Calculated properties

Pt<sub>6</sub>VTa in P4/mmm, neutral tantalum antisite on the platinum site (next to 8 Pt and 4 V), 32-site supercell by mTASK => density of states N(E) averaged over approximately E<sub>F</sub> ± 0.4 eV 0.601 states/eV per atom, near-E<sub>F</sub> spin polarization 52.35 %, net spin magnetization integrated over the cell 11.03 μB, largest local spin magnetic moment μ<sub>spin</sub> 2.505 μB
strontium gallium aluminum selenide (SrGaAlSe4) in P4/nbm, No. 125, (100) face, 15.3 Å film by TASK => electron affinity χ 3.40 eV